We ran PET-OMAD-S (machine-learned potential) on Cd2Al3GaTe8 [C2, no. 5] and found that its bulk modulus B is 29 GPa.

When HfSeHBr [R3m] is calculated with DFT (LDA), the bulk modulus B is 52 GPa.

When WPd3Rh5 [Imm2] is calculated with SevenNet-l3i5 (machine-learned potential), the bulk modulus B is 239 GPa.

When Al2SSe2 [I41md, no. 109] is calculated with DFT (PBEsol), the bulk modulus B is 28 GPa.

We ran DFT (r2SCAN) on Mn2AlPt [P4/mmm, no. 123] (remark: not the ground state) and found that its bulk modulus B is 148 GPa.

When TlOCl [Pmmn, no. 59] is calculated with rev-vdW-DF2, the bulk modulus B is 29 GPa.

When TaIr2Co [Amm2, no. 38] is calculated with DFT (PBEsol), the bulk modulus B is 326 GPa.

When CeAg2In [P42/mmc, no. 131] is calculated with PET-OMat-S (machine-learned potential), the bulk modulus B is 55 GPa.

When Ti2CoAg [I4/mmm, no. 139] is calculated with DFT (r2SCAN) (remark: doubtful), the bulk modulus B is 116 GPa.

We ran DFT (PBEsol) on MnFeCoNi [I-4m2, no. 119] and found that its bulk modulus B is 240 GPa.

We ran DFT (r2SCAN) on Hf2Si [I4/mcm, no. 140] and found that its bulk modulus B is 147 GPa.

When Ti2Al7 [Fmmm, no. 69] is calculated with EAM (force field), the bulk modulus B is 62 GPa.

We ran rVV10 on HfZrPtSe6 [Cm, no. 8] and found that its bulk modulus B is 37 GPa.

When Ni3Au [P63/mmc, no. 194] (on the lattice of Ni3In) is calculated with MACE-MPA-0 (machine-learned potential), the bulk modulus B is 136 GPa.

We ran hybrid DFT (HSE06) on La2Ru3CoPb4 [P-4m2, no. 115] and found that its bulk modulus B is 95 GPa.

We ran PET-MAD-S 1.6 (machine-learned potential) on Mg2Pt2Ga [Immm] and found that its bulk modulus B is 102 GPa.

Experimentally, SnO (P4/nmm) has a bulk modulus of 35 GPa. When SnO [Pca21, no. 29] is calculated with r2SCAN+rVV10, the bulk modulus B is 21 GPa.

When Sc2Zn2SiGe [P-6m2] is calculated with PET-OMat-S (machine-learned potential), the bulk modulus B is 86 GPa.

We ran EAM (force field) on Pd4AgAu2 [C2/m, no. 12] and found that its bulk modulus B is 171 GPa.

When BaZrO3 [I4/mcm, no. 140] is calculated with DFT (PBEsol), the bulk modulus B is 157 GPa.

We ran DFT (r2SCAN) on TlVF6 [R-3, no. 148] (on the lattice of TlCrF6) (remark: doubtful) and found that its bulk modulus B is 54 GPa.

We ran PET-MAD-S 1.6 (machine-learned potential) on Ga2Al4P3Sb3 [P-4m2] (P-4m2 order with 22% unlike pairs) and found that its bulk modulus B is 62 GPa.

When NiPdSi [P4/nmm, no. 129] is calculated with SevenNet-0 (machine-learned potential), the bulk modulus B is 189 GPa.

When Ba6SnO8 [Fm-3m, no. 225] is calculated with hybrid DFT (HSE06), the bulk modulus B is 79 GPa.